Calculated properties

Calculations on an unsaturated bond on three-coordinate Si (nearest neighbors Ge, O and Si) near the boundary between SiO2 and the (001) face of Si0.5Ge0.5 strained to the lattice parameter of Si (0.7 Å into the Si0.5Ge0.5 from interface 2, total charge 0, reaction: Si• + H2O → Si-OH + H) with HISS (remark: one path at one site in one model; the bonds that change differ from those named; the released atom ends up bonded, not free; only one step of a longer route, starting from an intermediate; not checked against measurements) yield a TS energy referenced to the separated reactants, neutral dangling bond and gas-phase H2O of 0.99 eV. Calculations on a Si dangling bond with one O and two Si back-bonds near the interface of SiO2 on Si(001) (model 3) (0.7 Å into the Si from interface 2, total charge 0, reaction: Si• + H2O → Si-OH + H) with r2SCAN (remark: one path at one site in one model; the bonds that change differ from those named; the released atom ends up bonded, not free; only one step of a longer route, starting from an intermediate; not checked against measurements) yield a TS energy referenced to the separated reactants, neutral dangling bond and gas-phase H2O of 0.79 eV.